Calculated properties

When Mo(C6H6)2 adsorbed on a full inhibitor layer of bis(dimethylamino)dimethylsilane (bound by SiMe2(NMe2)2 + H* → SiC4H12N* + C2H7N; 2.1 per nm²) on amorphous SiO2 with 4.1×10¹⁴ OH/cm² (cell footprint 1.45 nm², gas pressure set to 10 Pa) is calculated with transition-state theory on rev-vdW-DF2//r2SCAN+rVV10 (remark: not checked against measurements; a structure isn't fully relaxed; one patch of a glass that a learned potential made; the slab has a lower form; with estimated vibrations), the log10 of the equilibrium fractional coverage by the intact molecule at 250 °C, ignoring reactions is -6.8.